Simulation summary

We ran r2SCAN+rVV10 on amorphous Te0.53Ge0.27Si0.2 (remark: a learned potential made the glass; its conductivities tend to be high) and found that its Cahill-Pohl minimum thermal conductivity at 300 K is 0.30 W m⁻¹ K⁻¹, its high-T Cahill-Watson-Pohl minimum thermal conductivity is 0.31 W m⁻¹ K⁻¹, its speed of sound (longitudinal) is 2.62 km/s and its transverse sound speed cT is 1.48 km/s.